DFT results

We ran r2SCAN on monoclinic Y6FeNi in P2_1/m and found that its volume is 26.9 A^3/atom.

We ran r2SCAN on Mn2W2O9 in C2/c and found that its volume is 10.8 A^3/atom.

When Li6O2(O2) in P2/m is calculated with r2SCAN, the volume is 8.3 A^3/atom.

We ran r²SCAN+rVV10 on AuZn2Bi in P21/m and found that its volume is 20.2 A^3/atom.